DFT results

| formula | symmetry | method | remark | result |
|---|---|---|---|---|
| LiMn<sub>4</sub>O<sub>8</sub> | Pm, No. 6 | r2SCAN+U | - | largest local moment 3.26 Bohr magnetons; saturation magnetization 0.00 T; energy advantage of parallel spin alignment over the best alternative arrangement -3.2 meV per magnetic atom |
| tetraphosphorus nonaoxide | R3, No. 146 | DFT (PBE) | - | atomic volume 19.3 Å³ per atom |
| PbHgF<sub>6</sub> | Amm2, No. 38 | DFT (r2SCAN) | - | atomic volume 12.3 Å³ per atom |
| MnO2 | Pbcn | a study of an altermagnet's splitting in HSE06 (with r2SCAN's k-mesh correction) | - | HSE06-calculated average altermagnetic (AM) splitting of opposite-spin bands 0.065 eV |
| HfPtGe | Pnma | r2SCAN+rVV10 | - | magnetic moment per atom 0.00 μB per atom |
| VFeH | P4/nmm, No. 129 | DFT (r2SCAN) | - | crystallographic density D<sub>x</sub> 6.40 g cm⁻³; energy above the convex hull of competing phases 55 meV atom⁻¹; cohesive energy per atom 4.04 eV per atom; electronic density of states at the Fermi level N(E<sub>F</sub>) 0.51 per eV per atom |
| NdAgSe<sub>2</sub> | R-3m, No. 166 | hybrid DFT (HSE06) | 4f levels left out | calculated VBM–CBM gap 2.26 eV |
| Li<sub>2</sub>BaZnAs<sub>2</sub> | C2/m, No. 12 | DFT (PBE) | - | crystallographic density D<sub>x</sub> 4.56 g cm⁻³; energy above the convex hull of competing phases -14 meV atom⁻¹; cohesive energy per atom 2.82 eV per atom |